When an isolated sheet of HfTiSe2Te2 is calculated with DFT-PBE, the ΔE_f is -1.0 eV per atom.